{"formula": "pristine (010) facet of Pnma NiSi (smallest lattice constant b)", "case": "surface Ni atom (bonded to 4 Si, and to 2 C of the adsorbate; 0.2 Å above the adsorbate-free surface's top heavy atom) beside intact adsorbed acetylacetone (enol), coverage 0.89 per nm²", "xc": "PBEsol ΔSCF on r²SCAN+rVV10 geometries", "remark": "its lab check passed, but had no case like this; the thin slab distorts; the surface is metastable, as it has a lower form; its calibration, in a metal, may not carry over", "Ni 2p3/2 BE (vs. E_F, one-point calibration to experiment) [eV]": 852.99}